Computed values

According to DFT (PBEsol), the 8-formula-unit SrTiO3 perovskite supercell with 1 Ca substituted for Sr (no residual stress, S.G. P1, a ≤ b ≤ c in the pseudocubic frame) (remark: not checked against measurements; the perovskite cell's tilts and polarity may come from its cation order) has a mean angle subtended at a shared anion by adjacent octahedral cations of 167.9 degrees.
According to DFT (PBEsol), perovskite CaTiO3 with 1 Na for Ca and 1 Ta for Ti in 8 formula units (one quasi-random cell, stress-free, space group P1, pseudocubic axes a ≤ b ≤ c) (remark: not checked against measurements; the perovskite cell's tilts and polarity may come from its cation order) has a mean angle subtended at a shared anion by adjacent octahedral cations of 153.7 degrees and a largest departure of a unit-cell angle from 90° of 1.1 degrees.